Computed values

polar o-Hf0.5Zr0.5O2 with 6.25% of the cations replaced by Sr and 3.12% of the O sites left vacant as compensation (epitaxially strained to the (001) plane of the polar phase at 0% biaxial strain, in its own lowest-energy orientation, single Hf15Zr15Sr2O62 SQS) was studied in r2SCAN+rVV10, where its mean Bader charge of Sr equals 1.60 e, its mean Bader charge of Hf equals 2.72 e, its mean Bader charge of Zr equals 2.68 e and its mean Bader charge of O equals -1.36 e.

A vacancy of O next to a vacancy of O in InGaZnO4 (P2/m) (Ga and Zn ordered in rows, charge +1, spin 1/2, on the O site with 3 In and 1 Zn at a mean 2.12 Å and the O site with 3 In and 1 Zn at a mean 2.12 Å, about C2h symmetry, nucleus: Zn with 4 O at 1.93 to 2.17 Å, 3.75 Å from the atom with the most spin, mean of 2 alike) was studied in PBEsol on HSE06 geometries (remark: this charge is never the stable one), where its quadrupole coupling eQVzz/h of ⁶⁷Zn equals 31.1 MHz and its net spin on the atom (in its Voronoi cell) equals 0.053 electrons.

calcium interstitial in amorphous TiO2 (+2 charge state, average over supercells) was studied in r2SCAN+rVV10 on r2SCAN geometries (remark: not checked against measurements; a learned potential made the glass; a lower path may be missing), where its barrier to migrate 10 Å from its lowest site equals 2.90 eV.

A Mg substitutional on Si neighboring a P substitutional on Si in beta-Si3N4 (charge +1, spin 1, about C1 symmetry, nucleus: Si with 4 N at 1.72 to 1.74 Å, 3.54 Å from the atom with the most spin) was studied in DFT-HSE06 (remark: the isotropic part lacks core polarization), where its isotropic ²⁹Si hyperfine coupling a equals 15.7 MHz and its axial ²⁹Si hyperfine coupling b (A∥ = a + 2b) equals 0.15 MHz.

A Gd substitutional on Nb in ferroelectric LiNbO3 (R3c, #161) (best-case growth conditions for incorporation, μ_Gd = -8.47 eV and μ_Nb = -7.72 eV with the elemental standard states as zero) was studied in r2SCAN with HSE06 band edges (remark: the guest's 4f shell is frozen; not checked against measurements), where its formation energy with Fermi level at valence band top (charge +4) equals -0.34 eV, its formation energy with Fermi level at valence band top (charge +3) equals 0.87 eV, its formation energy with Fermi level at valence band top (charge +2) equals 2.05 eV, its formation energy with Fermi level at valence band top (charge +1) equals 3.66 eV, its formation energy with Fermi level at valence band top (charge 0) equals 5.24 eV and its formation energy with Fermi level at valence band top (charge -2) equals 7.39 eV.

the gas-phase abstraction Pt(CH3)2(cod) + Br → Pt(CH2)(CH3)(cod) + HBr (cod: 1,5-cyclooctadiene) was studied in ωB97X-D3(BJ), where its reaction entropy at 298 K and 1 bar equals 31.1 J/(mol K) and its zero-point contribution to the reaction enthalpy equals -18.3 kJ/mol.

A Cd substitutional on Si in Pd2 Si1 (P-62m, #189) (most stable of the symmetry-inequivalent sites) was studied in PBEsol on r2SCAN geometries (remark: not checked against measurements), where its solution energy (against bulk Cd and bulk Si) equals 1.43 eV.

Within transition-state theory on HSE06-D3(BJ)//r2SCAN+rVV10, the etch step (*Ge)(*Si)(*SiCl)GeCl + Cl(g) → (*Ge)(*SiCl)GeCl2 + *Si• (Cl• breaking the Ge-Si back bond, from the Ge side) on Si0.5Ge0.5(100)(2×1) with one Cl per dimer atom (at a site where one Ge atom starts bonded to Cl at 2.16, Si at 2.41, Si at 2.47, Ge at 2.44 Å, 1.22 nm² cell) (remark: this method missed its lab check on barriers; one random arrangement of the alloy; other bonds change too; semilocal DFT tends to lower or remove radicals' barriers; the saddle may be that of another motion; without the halogen atom's spin-orbit coupling) is found to have a log10 of the rate of crossing the barrier in s⁻¹ (from the gas at 1 Torr, per free site, 250 °C) of 4.8 and a log10 of the rate of crossing the barrier in s⁻¹ (from the gas at 1 Torr, per free site, 600 °C) of 4.4.

Within r2SCAN+rVV10//rev-vdW-DF2, the loss of one H atom from adsorbed C2H4 to the Rh(100) surface, leaving CH2CH* and H* (remark: not checked against measurements) is found to have a reaction energy (each species adsorbed separately) of -0.32 eV.

A C atom (in C4F3; bonded to 2 C, and to La of the surface) of reacted hexafluorobutadiene (split into 3 × F (on La) and C4F3 (on La and O)) on bare hexagonal La2O3(0001) surface (areal coverage of 0.83 per square nanometer) was studied in r2SCAN+rVV10 (remark: other products may be lower), where its shortest bond length C-C equals 1.30 Å, its longest bond length C-C equals 1.34 Å, its bond length C-La (to the surface) equals 3.11 Å and its height above the adsorbate-free surface's top heavy atom equals 2.5 Å.

Within DFT-HSE06, V_O–F complex near the a-HfO2/a-SiO2 interface (z = 5.5 Å into amorphous HfO2, with z = 0 at interface 1) (remark: one site in one model; shallow levels aren't counted) is found to have a stable charge across the gap of amorphous HfO2 of 1 e.

the dissociation of adsorbed SiH3Cl into adsorbed SiH2Cl and H on the Si/Ti-terminated Ti5Si3(0001) surface was studied in optB88-vdW//rev-vdW-DF2 (remark: the same calculation in rev-vdW-DF2 missed its lab check; the program warned about an electronic state; the saddle has no imaginary mode on a rigid slab; the barrier may be too low, as DFT didn't follow the whole path; it probably has a faster way to split), where its activation barrier from the adsorbed reactant equals 0.35 eV.

the •As(Ga2As) dangling bond near the Al2O3/GaAs(001) interface with As termination (1.2 Å into the GaAs from interface 1, the upper As-terminated (001) face of GaAs against Al2O3, total charge 0, reaction: As-H → bare As + H on a nearby anion) was studied in RPBE + transition-state theory with a kT/h prefactor (remark: one path at one site in one model; not checked against measurements), where its log10 of the zero-point-corrected forward rate per second (at 125 °C) equals -2.0, its log10 of the zero-point-corrected forward rate per second (at 400 °C) equals 4.3, its log10 of the zero-point-corrected reverse rate per second (at 125 °C) equals 2.8 and its log10 of the zero-point-corrected reverse rate per second (at 400 °C) equals 7.1.

Os on Al's site in alpha-Al2O3 (R-3c) (charge -2, spin 1/2, about C1 symmetry, nucleus: O with 4 Al at 1.84 to 2.01 Å, 3.2 Å from the atom with the most spin) was studied in PBEsol on HSE06 geometries (remark: this charge is never the stable one), where its isotropic ¹⁷O hyperfine coupling a equals -15.7 MHz, its axial ¹⁷O hyperfine coupling b (A∥ = a + 2b) equals -0.70 MHz, its quadrupole coupling eQVzz/h of ¹⁷O equals 1.91 MHz and its net spin on the atom (in its Voronoi cell) equals 0.008 electrons.

Within DFT-HSE06, a Ge substitutional on Ga neighboring a Ga vacancy in wurtzite GaN (P6_3mc, #186) (total magnetization (μB): 1 for q = -1, 0 for q = -2) (remark: such energies were too low in their lab check) is found to have a vertical emission energy if radiative (electron capture at charge -1) of 0.66 eV, a vertical photoionization energy (electron release from charge -2) of 1.88 eV, a vertical emission energy if radiative (hole capture at charge -2) of 1.33 eV and a vertical photoionization energy (hole release from charge -1) of 2.55 eV.

Within DFT-r2SCAN, a Zn atom (neighbours O at 1.93, 1.95 and 2.03 Å; H at 1.64 Å; nearest metal Zn at 2.58 Å; 1.64 Å from the defect) at interstitial H (charge -1; as H on metal; nearest metals Zn at 1.6 Å, Zn at 1.7 Å, Zn at 3.1 Å, Zn at 3.5 Å and Ga at 3.5 Å) in amorphous oxide of Ga and Zn in the atomic ratio 1:5 (remark: not checked against measurements; a learned potential made the glass; usually not the lowest form at this charge; includes a lasting rearrangement of the glass; without the cell's charged background, about 0.2 eV higher per unit of positive charge; with the core hole its sign may differ) is found to have an initial-state Zn 1s binding-energy shift (relative to its element's mean in the defect-free film) of 0.29 eV and an initial-state Zn 1s binding-energy shift (relative to the same atom without the defect) of -0.36 eV.

Within r2SCAN+rVV10//rev-vdW-DF2, cyclo[CCCHCHCH] on the Al/Cu-terminated η2-CuAl(001) surface (b < c < a setting) (remark: the same calculation in rev-vdW-DF2 missed its lab check) is found to have a formation energy (against CH4(g) and H2(g)) of 6.45 eV.

a short-circuited Mo(110)/ZrO2(001)/Mo(110) capacitor with a polar Pca2_1 film (8 cation planes thick, bcc Mo strained to fit the film, abrupt single-domain model, polarization counted from cubic fluorite, with 1 O removed for each outermost cation at its top interface, polarized away from the top interface, planes counted from the interface that the polarization points away from) was studied in r2SCAN+rVV10 (remark: not checked against measurements), where its density of states at the Fermi level in cation plane 7 equals 0.0068 per eV per cation and its density of states at the Fermi level in cation plane 8 equals 0.14 per eV per cation.

the reaction CH3CH2I* → C2H5* + I* on Ru(0001) precovered with 1.9 (EtCp) per nm² (1.59 nm² cell) was studied in optB88-vdW//rev-vdW-DF2 (remark: the same calculation in rev-vdW-DF2 missed its lab check on clean surfaces' barriers; further bonds break past the saddle), where its activation barrier from the adsorbed reactant equals 0.15 eV and its reverse activation barrier from the separately adsorbed products equals 1.45 eV.

A Rh substitutional on Ga in CuAu-I ordered InGaAs2 (total magnetization (μB): 1 for q = +1, 2 for q = 0) was studied in DFT-r2SCAN (remark: the spin is unsure), where its mass-weighted displacement ΔQ between the charge states (+1/0) equals 2.38 amu^½ Å and its largest displacement of an atom between the charge states (+1/0) equals 0.10 Å.

Within HSE06 on r2SCAN geometries, an O atom (bonded to 3 Ga at 1.86 to 1.90 Å) in amorphous indium gallium zinc oxide with an atomic ratio of In:Ga:Zn = 1:4:1 (quenched, defect-free, sample ID 8) (remark: such values missed their lab check; a learned potential made the glass) is found to have a quadrupole coupling C_Q of ¹⁷O of 4.96 MHz.

the initial TS of acidic hydrolytic cleavage of the Si–N bond in Si(NH2)3–NH2 (silicon nitride cluster model) by H3O⁺ in aqueous solution (4 further explicit waters, etchant at 1 mol/L, associative path; at this point: Si-O forms) was studied in ωB97M-V/SMD//B3LYP-D4, where its Si-N Wiberg bond order (bond to the leaving group) equals 0.86, its intrinsic atomic orbital charge on the central Si equals 1.75 e, its intrinsic atomic orbital charge on the leaving N equals -1.04 e and its Si-O Wiberg bond order (forming bond) equals 0.12.

Within DFT-HSE06, a cadmium–tellurium divacancy in zinc-blende CdTe (F-43m, #216) (ground-state structure at each charge state q) (remark: not checked against measurements) is found to have a change in formation energy at a hydrostatic volume change of -1.5% (charge +2, Fermi level at the valence band top) of 97 meV, a change in formation energy at a hydrostatic volume change of +1.5% (charge +2, Fermi level at the valence band top) of -120 meV, a change in formation energy at -2% biaxial strain in the (001) plane in the most favourable orientation (charge +2, Fermi level at the valence band top) of 60 meV, a change in formation energy at +2% biaxial strain in the (001) plane in the most favourable orientation (charge +2, Fermi level at the valence band top) of -5 meV, a change in formation energy at -1% strain under uniaxial stress along [110] in the most favourable orientation (charge +2, Fermi level at the valence band top) of 59 meV and a change in formation energy at +1% strain under uniaxial stress along [110] in the most favourable orientation (charge +2, Fermi level at the valence band top) of -4 meV.

an O vacancy at the 180° domain boundary on the (100) plane in polar Pca2₁ ZrO2 (tetragonal mode flipped across the wall, polar layers aligned, charge state 0, fractional position (0.25, 0.25, 0.25) in the non-polar parent cell, O site of coordination 4, 1 defect per 51 Å² of wall) was studied in r2SCAN+rVV10 (remark: not checked against measurements), where its binding energy to the wall (positive if they attract) equals 0.108 eV and its size of its energy difference between the two domains equals 0.004 eV.